Simulation summary

Crystal; Space group; Case; Functional; Computed E_g [eV]
Ba2CuAl2; No. 166; -; HSE12; 0.00
MgZrIrAl; No. 216; -; HSEsol; 1.42
KAlSeTe; I212121; -; DFT-HSE06; 3.41
Dy2CuAu; No. 225; -; MS1; 0.00
ordered Hf0.5Zr0.5VGe; No. 107; -; optB88-vdW; 0.00
Zr3O; No. 167; -; HISS; 0.00
rhombohedral molybdenum(IV) sulfide; -; +3% strain applied along the [0001] axis; DSH; 1.65
ordered CsCaSb0.25P0.25As0.5; No. 107; -; DFT-HSE06; 2.23